HSE06 gives Ni$_4$Mn$_3$Fe (I4/mmm) a D(E) averaged from about 0.4 eV below to about 0.4 eV above E$_F$ of 0.272 states/eV per atom, a spin polarization near the Fermi level of -18.20 % and a largest on-site spin moment of 3.994 μ_B.

MACE-MPA-0 (machine-learned potential) gives Ba5SSe4 (Immm) a V/N of 36 Å³ per atom.

PBEsol+D3(BJ) gives InGa$_2$As$_2$Sb (Imm2) (remark: doubtful: it includes the strain energy of another functional's geometry) a heat of formation of -0.1 eV atom⁻¹.

HSE06 gives a neutral Cu-on-Pd antisite (next to 2 Bi, 2 Cu and 8 Pd) in Pd6CuBi (P4/mmm) (32-atom cell) a D(E) averaged from about 0.4 eV below to about 0.4 eV above E$_F$ of 0.524 states/eV per atom.

HSE06 gives a neutral Hf-on-Ca antisite in Ca$_2$HfPt$_7$P$_3$ (I-4m2) (26-atom supercell) a D(E) averaged from about 0.4 eV below to about 0.4 eV above E$_F$ of 0.289 states/eV per atom.

HSE06 predicts that CaNiN (P42/mmc) has a D(E) averaged from about 0.4 eV below to about 0.4 eV above E$_F$ of 0.371 states/eV per atom.

HISS gives the Cr$_2$CoB$_2$ (101) surface (P4/mbm) (slab thickness = 7.8 Å) (remark: doubtful) an ionisation energy of 3.9 eV.

PBEsol predicts that a neutral missing Si atom (site 1 of 3) in La$_2$Ir$_3$PdSi$_4$ (P-4m2) (30-atom simulation cell, with respect to the elemental phases) has an energy of formation of 2.7 eV.